First-principles data

In2GaAlO6 (#8) / GGA-PBEsol / ΔH_f -2.08 eV/atom
LaRu3As2 (#191), (0001) biaxial strain, ε = +1.6% / LAK / density of states within about 0.2 eV of the Fermi energy 0.580 states/eV per atom
MoAl (#166), using the TiAl cell parameters / revPBE / density of states within about 0.2 eV of the Fermi energy 0.702 states/eV per atom / Fermi-surface average of v_F 5.307 10⁵ m/s
Mg3Sb2 (P-3m1), on the lattice of Mg3Bi2 / GGA-PBE (remark: doubtful: the gap is so narrow that the bands may be crossed or inverted) / calculated minimum direct band gap 0.820 eV